Computed values

At the r2SCAN+rVV10 level, β-Si₃N₄(0001) with 6.0 F and 6.0 NH per nm² and adsorbed CO (molecular adsorption, coverage 0.67 nm⁻²) (remark: not checked against measurements) shows an E_ad (negative values indicate attraction to the surface) of -0.18 eV.